an independent-particle absorption spectrum (r2SCAN+rVV10, shifted to HSE06's gap) run on Sn4W7S14Cl8 [P3] finished: calculated absorption onset relative to the band gap = 0.10 eV, optical birefringence at 589 nm = 0.825, n at 589 nm = 3.07
an independent-particle absorption spectrum (r2SCAN, shifted to HSE06's gap) run on Be3Si6H8F6 [C2] finished: calculated absorption onset relative to the band gap = 0.52 eV, optical birefringence at 589 nm = 0.465, n at 589 nm = 1.91